r²SCAN+D3(BJ)-ATM run on V2SiO5 in I41/amd, Cd-on-vanadium substitution, 1-in-8 replacement finished: energy of substitution = 3.10 eV
r2SCAN run on A15 V3Ir in Pm-3n, Au-on-Ir substitution, 1-in-8 replacement finished: energy of substitution = 1.91 eV